Calculated properties

* gas-phase reaction e + SF$_{2}$Br → SF$_{2}$ + Br⁺ + 2e: PBE0-D3(BJ)//ωB97X-D3(BJ) (remark: not checked against measurements) thermochemical threshold energy at 0 K 12.57 eV
* the gas-phase dissociative ionization e⁻ + WCp(CO)(NO) → WCp(NO)⁺ + CO + 2 e⁻: PBE0-D3(BJ)//ωB97X-D3(BJ) (remark: not checked against measurements; the double hybrid and the other functionals disagree; a ground state's spin is unsure) thermochemical threshold energy at 0 K 9.10 eV